| formula | case | functional | remark | ¹¹⁵In C_Q [MHz] |
|---|---|---|---|---|
| a-InGaZnO4 obtained at a quenching rate of 270 K ps⁻¹ | In atom (bonded to 6 O at 2.09 to 2.59 Å), quenched sample no. 2, free of defects | r²SCAN with semicore states | such values missed their lab check, which had only other elements; a learned potential made the glass; the sign means little, as η is near 1 | -253 |